## interstitial H in amorphous In2O3 (in cells of 150 atoms), mean over samples, E<sub>F</sub> = E<sub>c</sub>, versus ½H<sub>2</sub>
HSE06 (relaxed in HSE06) results
remark: a learned potential made the glass; not checked against measurements
lowest defect formation energy over all sites, charge state +1: -1.69 eV
formation energy at the most stable site in charge state -1 (hydride only at charge -1): 1.26 eV

## interstitial H in amorphous In-Ga-Zn oxide (In:Ga:Zn = 2:1:1), 171-atom sample no. 2, Fermi level at the conduction band minimum, against ½H2
HISS results
remark: a learned potential made the glass; not checked against measurements
lowest defect formation energy over all sites, charge state +1: -0.74 eV

## H_int in a-InGaSnZnO, In:Ga:Sn:Zn = 2:1:1:2, number of atoms: 145, sample index: 5, Fermi level: CBM, reference: ½H<sub>2</sub>
HSE06 (relaxed in HSE06) results
remark: a learned potential made the glass; not checked against measurements
lowest defect formation energy over all sites, charge state +1: -1.33 eV
formation energy at the most stable site in charge state -1 (hydride only at charge -1): 0.84 eV
energy of formation at the most favourable site as a hydroxyl group with two neighbouring trapped electrons (charge -1): -0.26 eV

## H_i in a-In-Sn-O (In:Sn = 5:1), number of atoms: 155, sample index: 1, Fermi level: CBM, reference: ½H<sub>2</sub>
DFT-r2SCAN results
remark: a learned potential made the glass; not checked against measurements
lowest defect formation energy over all sites, charge state +1: -1.91 eV
formation energy at the most stable site in charge state -1 (hydride only at charge -1): 1.39 eV

## interstitial H in a non-crystalline In-Si-Zn mixed oxide (In:Si:Zn = 3:1:2 by moles of metal), number of atoms: 145, sample index: 4, Fermi level: CBM, reference: ½H<sub>2</sub>
DD-PBE0 results
remark: a learned potential made the glass; not checked against measurements
lowest defect formation energy over all sites, charge state +1: -0.51 eV
formation energy at the most stable site in charge state -1 (hydride only at charge -1): 0.02 eV

## interstitial H in amorphous In-Sn oxide (In:Sn = 9:1), 153-atom sample no. 3, Fermi level at the conduction band minimum, against ½H2
HSE06 (relaxed in HSE06) results
remark: a learned potential made the glass; not checked against measurements
lowest defect formation energy over all sites, charge state +1: -1.45 eV
formation energy at the most stable site in charge state -1 (hydride only at charge -1): 1.19 eV

## interstitial H in amorphous In-Ge oxide (In:Ge = 5:1), 155-atom sample no. 6, Fermi level at the conduction band minimum, against ½H2
HSE06 (relaxed in HSE06) results
remark: a learned potential made the glass; not checked against measurements; includes a lasting rearrangement of the glass
energy of formation at the most favourable site as a hydroxyl group with two neighbouring trapped electrons (charge -1): 0.63 eV

## interstitial H in a non-crystalline In-Ga-Zn mixed oxide (In:Ga:Zn = 5:1:6 by moles of metal), number of atoms: 162, sample index: 6, Fermi level: CBM, reference: ½H<sub>2</sub>
HSE06 (relaxed in HSE06) results
remark: a learned potential made the glass; not checked against measurements
lowest defect formation energy over all sites, charge state +1: -1.01 eV